CaNi₃Sn₂ in P6₃/mmc was studied in r2SCAN, where its interband ε2 (3 eV) equals 7.9 and its interband ε2 (5 eV) equals 8.0.